{"formula": "ordered Hf0.5Zr0.5O2", "sg": "Pc", "case": "Mg–H defect pair (Mg_Hf–H_i), net spin 1 μB at charge -2 and 0 μB at charge -3", "xc": "DFT-HSE06", "remark": "one charge is never the lowest (negative U); the pair isn't bound at some charges; one vibration describes it poorly; the host also self-traps holes; such values missed their lab check", "emission width at 0 K (hole capture at charge -3) [eV]": 0.50}
{"formula": "amorphous indium gallium zinc oxide with an atomic ratio of In:Ga:Zn = 3:1:1", "case": "O atom (neighbours In at 2.05 Å (which has 6 O), In at 2.05 Å (6 O), In at 2.11 Å (6 O)), defect-free, quenched sample 7, 1 eV broadening, energy scale calibrated to ZnO's measured peak", "xc": "LAK with a full core hole on r2SCAN geometries", "remark": "not checked against measurements; a learned potential made the glass", "peak cross-section of the O K-edge absorption (1st of 2 peaks) [Mb]": 0.98, "peak cross-section of the O K-edge absorption (2nd of 2 peaks) [Mb]": 0.75}
{"formula": "the gas-phase ligand exchange SiH3N(CH3)2 + SiCl(CH3)3 → SiH2ClN(CH3)2 + SiH(CH3)3", "xc": "r2SCAN-D4//ωB97X-D3(BJ)", "remark": "not checked against measurements", "reaction enthalpy at 298 K [kJ/mol]": 0.8}
{"formula": "diamond-cubic germanium", "case": "vacancy–F defect pair (V_Ge–F_i), in its lowest form at each charge", "xc": "DFT-HSE06", "remark": "a charge isn't stable at this strain", "change in formation energy at +2% biaxial strain in the (001) plane in the most favourable orientation (charge +1, Fermi level at the valence band top) [meV]": 60}